[PBEsol] NaScW2O8 in P-3m1, trigonal, same cell size and shape as NaAlW2O8: calculated band gap = 4.02 eV
[HSE06] Fe7Sn7F34 in C2/m, monoclinic, same cell size and shape as Fe7Pb7F34: calculated band gap = 1.51 eV
[HSE06] Ta2W3 in R-3m: calculated band gap = 0.00 eV
[evGW0@r2SCAN] MgIn2SnO6 in P-3m1, on the lattice of MgGa2SnO6: calculated band gap = 2.74 eV